compound  space group  case  theory  remark  result
pristine bixbyite-type In<sub>2</sub>O<sub>3</sub>(111) after adsorption of 6.8 H/nm²  -  1.78 nm² cell  HSE06//r²SCAN+rVV10  a rebuilt layer, which a real surface needn't reach; electrons probably enter the slab's conduction band, so it's sensitive to the cell and method  E<sub>vac</sub>(modified) − E<sub>vac</sub>(unmodified), each relative to the potential deep in the slab -1.12 eV
TiSi<sub>2</sub>  Cmcm  C<sub>i</sub> diffusion  r²SCAN+rVV10 on rescaled r²SCAN geometries  not checked against measurements  migration barrier for 3D diffusion without ZPE correction 1.98 eV; ZPE-corrected 3D migration barrier (ZPE from r2SCAN) 1.93 eV